Calculated properties

When a neutral Va_Ge center (site 1 of 5) in Ge4Si [I-4m2] (50-atom cell, Si-rich) is calculated with DFT-LDA (remark: doubtful: it includes the strain energy of another functional's geometry), the defect formation energy is 3.91 eV.
We ran r²SCAN+D3(BJ) on a neutral Sn_Ge center in GeSnO4 [Pmn21] (24-atom cell, from the pure elements) (remark: doubtful: it includes the strain energy of another functional's geometry) and found that its defect formation energy is -0.41 eV.
When a neutral Va_Te center (site 2 of 6) in BiSb3Te6 [Cm] (30-atom cell, from the pure elements) is calculated with DFT-LDA, the defect formation energy is 1.52 eV.
We ran GGA-PBEsol on a neutral Va_Ba center in BaTe2 [I4/mcm] (24-atom cell, Ba-rich) and found that its defect formation energy is 4.75 eV.
When a neutral Mn_Rh center in LiMnRhO4 [Imma] (28-atom cell, from the pure elements) is calculated with r²SCAN (remark: doubtful: it includes the strain energy of another functional's geometry), the defect formation energy is -2.42 eV.
We ran GGA-PBE on a neutral Ga_Al center in Na2GaAlO4 [C2/m] (32-atom cell, from the pure elements) (remark: doubtful: it includes the strain energy of another functional's geometry) and found that its defect formation energy is 2.81 eV.
We ran DFT-LDA on a neutral Cu_i center in InAs (32-atom cell, In-rich) (remark: doubtful: it includes the strain energy of another functional's geometry) and found that its defect formation energy is 1.01 eV.
When a neutral W vacancy (next to 5 S and 1 Se) in a sheet of W2MoS5Se (27-atom cell, from the pure elements) is calculated with revPBE (remark: doubtful: it includes the strain energy of another functional's geometry), the defect formation energy is 6.14 eV.
We ran PET-OMat-S (machine-learned potential) on a neutral Va_Si center (next to 4 C) in GeSi3C3Sn [P3m1] (32-atom cell, from the pure elements) and found that its defect formation energy is 4.36 eV.
When a neutral Sb_Cd center in KCdSb [P4/nmm] (24-atom cell, from the pure elements) is calculated with PBEsol+D3 (remark: doubtful: it includes the strain energy of another functional's geometry), the defect formation energy is 1.08 eV.
When a neutral Va_Zr center in rocksalt ZrN [Fm-3m] (32-atom cell, Zr-rich) is calculated with PET-OMat-S (machine-learned potential), the defect formation energy is 3.02 eV.
We ran PBE+D3 on a neutral Be_P center in K4BePAs [R3m] (28-atom cell, from the pure elements) (remark: doubtful: it includes the strain energy of another functional's geometry) and found that its defect formation energy is 5.14 eV.
We ran DFT-LDA on a neutral Ga_i center in GaAl5N6 [Cm] (36-atom cell, from the pure elements) (remark: doubtful: it includes the strain energy of another functional's geometry) and found that its defect formation energy is 8.55 eV.
We ran PET-OMat-S (machine-learned potential) on a neutral H interstitial in HfTi5N6 [C2/m] (24-atom cell, from the pure elements) and found that its defect formation energy is 2.00 eV.
When a neutral Va_Si center (4-fold site) in Si8C5Ge3 [P-4] (32-atom cell, from the pure elements) is calculated with GGA-PBE (remark: doubtful: it includes the strain energy of another functional's geometry), the defect formation energy is 2.03 eV.
When a neutral H_i center in AlN (36-atom cell, N-rich) is calculated with GGA-PBE, the defect formation energy is 2.84 eV.
We ran GGA-PBEsol on a neutral Va_N center (next to 6 Sc) in Sc2GaN3 [P-3m1] (under -0.5% of biaxial strain in the (0001) plane ({111} on the underlying cubic axes), 24-atom cell, from the pure elements) and found that its defect formation energy is 4.29 eV.
When a neutral Te_S center (site 4 of 4) in CdZn4S4Te [Cm] (30-atom cell, from the pure elements) is calculated with GGA-PBE, the defect formation energy is 0.69 eV.
We ran revPBE+D3 on a neutral Li_i center in Ge2SiN4 [Cc] (28-atom cell, from the pure elements) (remark: doubtful: it includes the strain energy of another functional's geometry) and found that its defect formation energy is 3.02 eV.
When a neutral Te_S center in Ga4TeSe2S [P3m1] (32-atom cell, from the pure elements) is calculated with PBE+D3(BJ), the defect formation energy is 0.76 eV.
We ran MACE-MPA-0 (machine-learned potential) on a neutral Mo-on-Ta antisite in NbTaMo2 [I4/mmm] (under -3% of biaxial strain in the (001) plane, 32-atom cell, from the pure elements) and found that its defect formation energy is 0.00 eV.
When a neutral Va_S center in MgHgS2 [P-4m2] (32-atom cell, from the pure elements) is calculated with r²SCAN, the defect formation energy is 2.35 eV.
When a neutral Be-on-Ni antisite in BeTiNi2 [P4/mmm] (32-atom cell, from the pure elements) is calculated with GGA-PBEsol, the defect formation energy is 0.71 eV.
We ran r²SCAN on a neutral O interstitial in RuTe2 [Pa-3] (24-atom cell, Te-rich) and found that its defect formation energy is 0.66 eV.
When a neutral H_i center in HfZrTiGeO8 [I-4] (24-atom cell, from the pure elements) is calculated with r²SCAN (remark: doubtful: it includes the strain energy of another functional's geometry), the defect formation energy is 2.19 eV.
When a neutral Va_Si center (site 1 of 3) in TaSi3C4 [Cm] (24-atom cell, from the pure elements) is calculated with r²SCAN, the defect formation energy is 1.64 eV.
We ran GGA-PBEsol on a neutral Va_Y center in YSc2InN4 [I-4m2] (32-atom cell, from the pure elements) and found that its defect formation energy is 9.00 eV.
We ran PET-OMat-S (machine-learned potential) on a neutral W vacancy (next to 5 S and 1 Te) in a sheet of W3S5Te (27-atom cell, from the pure elements) and found that its defect formation energy is 4.99 eV.
When a neutral H_i center in eta-Zr4Pd2O (28-atom cell, from the pure elements) is calculated with GGA-PBEsol, the defect formation energy is -0.49 eV.
When a neutral N vacancy in Mg3NF3 [Pm-3m] (28-atom cell, from the pure elements) is calculated with PBE+D3(BJ) (remark: doubtful: it includes the strain energy of another functional's geometry), the defect formation energy is 6.19 eV.
When a neutral B_i center in cristobalite-type BPO4 (30-atom cell, from the pure elements) is calculated with SCAN (remark: doubtful: it includes the strain energy of another functional's geometry), the defect formation energy is 4.07 eV.
When a neutral Va_S center (site 2 of 4) in MgS [P63mc] (48-atom cell, Mg-rich) is calculated with revPBE (remark: doubtful: it includes the strain energy of another functional's geometry), the defect formation energy is 1.19 eV.